r2SCAN+rVV10 predicts that the reaction Si-C + H2 → Si-H + H-C of one molecule with one Si-C bond in hydrogenated amorphous SiCN with 39 atomic percent hydrogen (simulated as Si36N22C28H54) (reaction at Si having 2 Si–N and 2 Si–C bonds, cleaving a representative 1.92 Å bond to C that is 4-fold coordinated by Si at 98°, 106° and 108° to the cleaved bond) (remark: not checked against measurements; the glass is a bond-switching model) has a pre-reactive complex energy relative to the separated reactants (free molecule and empty glass) of -0.11 eV. LAK on r2SCAN geometries gives 3C-SiC (F-43m) at a substitutional As doping level of 7.6×10²⁰/cm³ (1.56% of C sites) (neutral dopants arranged periodically, fixed undoped r2SCAN cell, without spin-orbit interaction) (remark: the same calculation in HSE06 missed its lab check) a computed doping-induced band gap change between the host-like band edges of -0.118 eV. r2SCAN on HSE06 geometries gives B on Si's site next to Zn on Si's site in diamond cubic Si (space group Fd-3m) (charge 0, spin 1/2, about Cs symmetry, nucleus: Si with 4 Si at 2.35 to 2.37 Å, 2.35 Å from the atom with the most spin, mean of 2 alike) (remark: the ground state is unsure; probably depends on the cell's size; the isotropic part lacks core polarization) an isotropic ²⁹Si hyperfine parameter A_iso of -8.00 MHz and an axial spin-dipolar term b of the ²⁹Si A-tensor (A∥ = a_iso + 2b) of -4.34 MHz. BEEF-vdW on rescaled rev-vdW-DF2 geometries predicts that one nickel atom incorporated on the aluminum sublattice in the outermost plane of the aluminum-terminated (110) face of Al3Ta (remark: the same calculation in rev-vdW-DF2 missed its lab check on pure metals) has a substitution energy E_sub (Ni from FM bulk Ni, Al to bulk Al) of 0.38 eV and an E_seg (vs. equivalent site 5.3 Å deep, negative when this site is preferred) of 0.17 eV. HSE gives Ga and Y co-doped wurtzite AlN (16.7% and 16.7% of cation sites, respectively) (cell and ions relaxed to zero stress, single Al32Ga8Y8N48 SQS cell) a √(C33^D/ρ) of 8.74 km s⁻¹. LAK on r2SCAN geometries predicts that an O atom (bonded to 2 In and 2 Zn; 3.53 Å from the defect) at interstitial H (charge -1; as a hydroxyl; nearest metals In at 2.5 Å, In at 2.5 Å, In at 2.8 Å, Zn at 2.8 Å and In at 3.0 Å) in a-InGaZnO4 (cooling rate 270 K/ps) (remark: such values missed their lab check; a learned potential made the glass; metals trap two of the electrons, and in HSE06 such forms are almost never as stable as charge +1) has a ¹⁷O quadrupolar coupling constant C_Q of 1.48 MHz. LAK ΔSCF on r2SCAN geometries predicts that an Al atom (bonded to 8 Ti at 2.66 to 2.78 Å and 1 La at 3.31 Å; bonded to the added La; 0.4 Å into the electrode from the electrode's outer plane) at La on Hf's site (2.8 Å into the monoclinic HfO2(001) from the electrode's outer plane) in a stack of monoclinic HfO2(001) between Ti3AlC(001) electrodes (remark: atoms' shifts narrowly missed their lab check; one small model of the interface; the stack's own moments are left out) has an Al 2p XPS peak position in binding energy (EF = 0, calibrated to one measured peak) of 71.40 eV. harmonic transition-state theory on optB88-vdW//rev-vdW-DF2 gives the surface reaction CH2C(CH2)N_ads → CH2CN_ads + CH2_ads on CoSi2(111), Si termination (remark: the same calculation in rev-vdW-DF2 missed its lab check on barriers) a log10 k_fwd (s⁻¹) at 200 °C of -4.9, a log10 k_fwd (s⁻¹) at 300 °C of -1.6, a log10 k_fwd (s⁻¹) at 400 °C of 0.7 and a base-10 logarithm of the per-site reverse rate constant in s⁻¹ at 300 °C and unit coverages of 4.9. r²SCAN predicts that polar orthorhombic (Pca21) ZrO2 with La on 6.25% of the cation sites and compensating vacancies on 1.56% of the O sites ((111) film at +2% biaxial strain, one quasi-random Zr30La2O63 cell) (remark: not checked against measurements) has a mean static relative permittivity at constant strain of 32.2, a static dielectric constant perpendicular to the film plane at constant strain of 31.0, an average ion-clamped dielectric constant ε∞ of 4.96, a low-frequency dielectric constant along [100], the long axis, at constant strain of 24.0, an εb at fixed strain (static) of 32.9 and a κ along the polar axis c (static, fixed strain) of 39.6. GGA-PBEsol predicts that tetragonal (P42/nmc) HfO2 with Si on 12.5% of the cation sites, with the dopants filling adjacent cation planes in turn, normal to the polar phase's b axis (stress-free, Hf28Si4O64 cell) (remark: not checked against measurements) has a smallest pseudocubic lattice constant of 4.962 angstrom, a pseudocubic lattice parameter bpc, with apc ≤ bpc ≤ cpc of 5.052 angstrom and a longest pseudocubic lattice parameter of 5.096 angstrom. transition-state theory on optB88-vdW//r2SCAN+rVV10 gives the reaction N-H* + SnCl4 → N-SnCl3* + HCl on amorphous Si3N4 with 4.3 NH2 and 4.3 NH per nm² (1.16 nm² cell, gas at 10 Pa) (remark: not checked against measurements; its edge-sharing tetrahedra may be unusually reactive; one patch of a glass that a learned potential made; the slab has a lower form) an Ea,des of the gaseous product at 250 °C (Arrhenius) of 0.36 eV and a log10[k_des(product) (s⁻¹)] at 250 °C of 11.3. LC-ωPBE-D3(BJ)/SMD//B3LYP-D4 with no outer waters and a literature proton hydration energy gives the aqueous equilibrium [Ta(O2)2(OH)2(H2O)]⁻ ⇌ [Ta(O2)2(OH)3]²⁻ + H⁺ (ligand, in any protonation state: peroxide) (remark: the same calculation in ωB97M-V/SMD missed its lab check; the method's mean absolute error on like measurements is 4.1 log units) a negative base-10 logarithm of the acid dissociation constant at 25 °C of 10.1. GGA-PBEsol predicts that Lu-doped layered hexagonal Al0.75Sc0.25N (4.17% of cation sites, layers held flat) (cell and ions relaxed to zero stress, single Al34Sc12Lu2N48 SQS cell) (remark: not checked against measurements) has a relative energy (wurtzite phase = 0) of 80.4 meV per formula unit. r²SCAN predicts that an H atom (neighbours Ga at 1.54 Å (which has 3 O); nearest O at 2.82 and 2.87 Å) at an O vacancy holding one H (charge -1; as H on metal; the missing O was bonded to 1 In, 1 Ga and 1 Zn; nearest metals Ga at 2.1 Å, Zn at 2.3 Å, Zn at 3.1 Å, In at 3.4 Å and Zn at 3.5 Å) in amorphous In-Ga-Zn oxide (In:Ga:Zn = 1:3:6) (remark: such values missed their lab check, which had only other elements; a learned potential made the glass; it may ionize in a larger cell; metals trap two of the electrons, and in HSE06 such forms are almost never as stable as charge +1) has a ²H QCC (C_Q) of 0.077 MHz and a η (EFG) of 0.02. B2GP-PLYP-D3(BJ)//ωB97X-D3(BJ) gives gaseous Fe(CO)4 (name: tetracarbonyliron) (remark: not checked against measurements; a ground state's spin is unsure; spin-contaminated) a vertical ionization potential of 8.41 eV and an adiabatic EA of 2.08 eV. r2SCAN ΔSCF on r2SCAN+rVV10 geometries predicts that a C atom (in C6H16HfN2; bonded to 3 H and N; one of 2 alike) of the adsorbed product of the step O-H* + O-Hf(NEtMe)3* → (O)2Hf(NEtMe)2* + HNEtMe (earlier: Hf(NEtMe)4 binds at O-H and loses NEtMe as HNEtMe) on hydroxylated (0001) slab of hexagonal La2O3 (OH coverage: 10.0 nm⁻²) (surface coverage 0.83 nm⁻²) (remark: not checked against measurements; one of several forms of this termination; the surface is metastable, as it has a lower form; the product may have lower forms; a little less sure, as it converged slowly) has an EB(C 1s) − EB(C 1s of C bonded to 3 H and one N in gaseous TEMAH) of -1.69 eV and a relaxation contribution to the C 1s chemical shift, referenced to C bonded to 3 H and one N in the free Hf(NEtMe)4 molecule of -0.78 eV.